Within r2SCAN, CuCd2GaSe4 (I-42m) is found to have a shear modulus of 21 GPa and a Young's modulus of 56 GPa.
Within r2SCAN, CoCuGe2Zr2 (Pmc21, no. 26) is found to have a shear modulus of 81 GPa and a Young's modulus of 205 GPa.